initially bare cubic TaN(100), then modified (added O: 10.4 per nm²), recoil ejection of O from the surface, PKA: outermost O with 2 O–Ta bonds to the surface, direction: outward normal, cell: 0.77 nm², temperature: 0 K / r2SCAN / mean d_O-Ta to the surface prior to the kick 1.96 Å / Bader partial charge on the recoil oxygen atom before it is kicked -1.13 e / average net atomic charge (Bader) per Ta atom bonded to it before the recoil is applied 2.58 e